CoK<sub>2</sub>N [I4/mcm, tetragonal] by DFT (r2SCAN) -> shear modulus of elasticity 14 GPa, Young's modulus of elasticity 36 GPa